DFT results

tetragonal CuGaO₂ (copper gallium oxide) (space group I4mm); r2SCAN+D3(BJ)-ATM (remark: doubtful: it includes the strain energy of another functional's geometry); heat of formation -0.94 eV/atom
orthorhombic TaHfSi₂ (space group Pmmm); PET-MAD-S 1.6 (machine-learned potential); heat of formation -0.30 eV/atom
NbTe2, sheet; revPBE; heat of formation -0.46 eV/atom
tetragonal NiLa₂SiTe₆ (space group P4/mmm); DFT-PBE (remark: doubtful: it includes the strain energy of another functional's geometry); heat of formation -0.51 eV/atom
wurtzite indium antimonide; DFT-PBEsol; heat of formation -0.07 eV/atom [experiment: InSb (cubic, F-43m): formation enthalpy -30.5 kJ/mol (298 K)]
cubic Sr₃GeSe₄ (space group Pm-3m); revPBE; heat of formation -1.48 eV/atom
tetragonal PbGe₄ (space group I-4m2); MACE-MPA-0 (machine-learned potential); heat of formation 0.14 eV/atom
tetragonal Hf₃SrBa₂O₉ (space group P4/mmm); DFT-PBE (remark: doubtful); heat of formation -3.31 eV/atom
BaPbTi2O6 (space group R3m); SevenNet-l3i5+D3(BJ) (machine-learned potential); heat of formation -2.77 eV/atom
monoclinic Al₆GaNAs₆ (space group Cm); PET-MAD-S 1.6 (machine-learned potential); heat of formation -0.59 eV/atom
rhombohedral Al₂InScO₆ (space group R3); DFT-PBE; heat of formation -2.73 eV/atom
cubic InNi₂₁FeSi₆ (space group F-43m); DFT-PBE; heat of formation -0.25 eV/atom
orthorhombic W₂SnTaS₈ (space group Pmm2); DFT (LDA) (remark: doubtful: it includes the strain energy of another functional's geometry); heat of formation -0.75 eV/atom
rhombohedral Ag₂SiTeO₆ (space group R3); r2SCAN+D4 (remark: doubtful: it includes the strain energy of another functional's geometry); heat of formation -1.41 eV/atom
cubic ordered Si₀.₆₂₅Ge₀.₃₇₅ (space group P-43m); DFT (r2SCAN) (remark: doubtful: it includes the strain energy of another functional's geometry); heat of formation 0.02 eV/atom
La2PbTiO6 (space group P4/mmm); DFT-PBEsol; heat of formation -2.43 eV/atom
orthorhombic dimolybdenum carbide; LAK (remark: doubtful: it includes the strain energy of another functional's geometry); heat of formation -0.10 eV/atom [experiment: formation enthalpy -52.3 kJ/mol (orthorhombic, 298 K)]
tetragonal PbAl₂SrO₆ (space group P4/mmm); DFT-PBEsol (remark: doubtful: it includes the strain energy of another functional's geometry); heat of formation -2.49 eV/atom
orthorhombic Ti₃HfS₄O₄ (space group Cmmm); DFT (LDA); heat of formation -2.52 eV/atom
monoclinic CdV₂O₆ (cadmium metavanadate) (space group C2/m); SCAN (remark: doubtful: it includes the strain energy of another functional's geometry); heat of formation -2.30 eV/atom
Ca3NbCAs2 (space group P-6m2); MACE-MPA-0 (machine-learned potential); heat of formation -0.30 eV/atom
tetragonal Ta₂ScCs₂O₈ (space group P4/mmm); DFT (r2SCAN) (remark: doubtful: it includes the strain energy of another functional's geometry); heat of formation -2.56 eV/atom
tetragonal Ni₅PdFeRe (space group P4/mmm); MACE-MPA-0 (machine-learned potential); heat of formation 0.03 eV/atom
rhombohedral Al₂Ru₄NbTi (space group R-3m); DFT-PBEsol (remark: doubtful: it includes the strain energy of another functional's geometry); heat of formation -0.66 eV/atom